Computed values

Calculations on W4SiB4 (Immm) with r²SCAN yield a net spin moment of 0.0 Bohr magnetons per atom.
Calculations on Ba2PbHfO6 (R-3) with r²SCAN yield a net spin moment of 0.0 Bohr magnetons per atom.
Calculations on SrAlSiN3 (Cc) with r²SCAN+rVV10 yield a net spin moment of 0.0 Bohr magnetons per atom.
With r²SCAN, we obtain for Bi2O3 (R-3) a net spin moment of 0.0 Bohr magnetons per atom.